TaTi₂Hf₃N₆ (space group No. 187) by isotropic Eliashberg theory in r²SCAN => T_c (isotropic Migdal–Eliashberg) 11.9 K